Task: estimate the r2SCAN+rVV10 result for wz-AlN with a cation-site B concentration of 8.33% ((0001) film at +2% biaxial strain, one quasi-random Al44B4N48 cell) (remark: this method missed its lab check).
Answer: εxx^∞ (x ⊥ c) 4.33 and high-frequency relative permittivity ε∞ along c 4.46

Task: estimate the DFT (PBEsol) result for wz-Al₀.₆₇Sc₀.₃₃N with a cation-site In concentration of 16.7% (stress-free, one quasi-random Al24Sc16In8N48 cell) (remark: the same calculation in r2SCAN+rVV10 missed its lab check).
Answer: εxx^∞ (x ⊥ c) 5.77 and high-frequency relative permittivity ε∞ along c 6.13

Q: What does DFT (PBEsol) give for wz-Al₀.₇₅Sc₀.₂₅N with a cation-site Y concentration of 8.33% ((0001) film at 0% biaxial strain, one quasi-random Al32Sc12Y4N48 cell) (remark: the same calculation in r2SCAN+rVV10 missed its lab check)?
A: The εxx^∞ (x ⊥ c) is 5.49 and the high-frequency relative permittivity ε∞ along c is 5.74.

Q: What does r2SCAN meta-GGA give for wz-Al₀.₆₇Sc₀.₃₃N with a cation-site Y concentration of 16.7% ((0001) film at +1% biaxial strain, one quasi-random Al24Sc16Y8N48 cell) (remark: the same calculation in r2SCAN+rVV10 missed its lab check)?
A: The εxx^∞ (x ⊥ c) is 5.40 and the high-frequency relative permittivity ε∞ along c is 5.62.

Task: estimate the DFT-LDA result for wz-AlN with a cation-site Sc concentration of 33.3% ((0001) film at -1% biaxial strain, one quasi-random Al32Sc16N48 cell) (remark: the same calculation in r2SCAN+rVV10 missed its lab check).
Answer: εxx^∞ (x ⊥ c) 5.34 and high-frequency relative permittivity ε∞ along c 5.62

Q: What does DFT (PBEsol) give for Zn-Si co-doped wurtzite Al₀.₆₇Sc₀.₃₃N with 4.17% Zn and 4.17% Si on the cation sites (stress-free, one quasi-random Al28Sc16Si2Zn2N48 cell) (remark: the same calculation in r2SCAN+rVV10 missed its lab check)?
A: The εxx^∞ (x ⊥ c) is 5.49 and the high-frequency relative permittivity ε∞ along c is 5.81.

Task: estimate the r2SCAN meta-GGA result for wz-AlN with a cation-site Lu concentration of 8.33% (stress-free, one quasi-random Al44Lu4N48 cell) (remark: the same calculation in r2SCAN+rVV10 missed its lab check).
Answer: εxx^∞ (x ⊥ c) 4.40 and high-frequency relative permittivity ε∞ along c 4.59

Q: What does r2SCAN meta-GGA give for Ca-Ta co-doped wurtzite AlN with 8.33% Ca and 4.17% Ta on the cation sites (stress-free, one quasi-random Al42Ca4Ta2N48 cell) (remark: the same calculation in r2SCAN+rVV10 missed its lab check)?
A: The εxx^∞ (x ⊥ c) is 4.48 and the high-frequency relative permittivity ε∞ along c is 4.68.